Simulation summary

Calculations on tricarbonyl(trimethylenemethane)ruthenium adsorbed on a full inhibitor layer of (dimethylamino)trimethylsilane (bound by SiMe3(NMe2) → SiC5H14N* + ½ H2; 1.9 per nm²), less one molecule per cell, on bare Ir(111) (1.59 nm² cell) with r2SCAN+rVV10 yield a shortest distance from the molecule's C to the surface's Ir of 2.14 Å, a vertical distance of the precursor's Ru above the undisturbed layer's highest heavy atom of -0.6 Å and a sum of the Bader net atomic charges over the adsorbed molecule of -0.43 e.